r2SCAN+rVV10 gives the reaction OH* → O* + H* (decomposition of an adsorbed fragment; the group's H moves to a surface N atom that is three or more bonds from its site, and its O atom bonds to a surface In atom that is two bonds from its site) at two bonded surface atoms (In-OH and N-H) on otherwise clean InN(10-10) (1.61 nm² cell) a length of the new H-N bond in the product of 1.02 Å and a length of the new O-In bond in the product of 2.11 Å.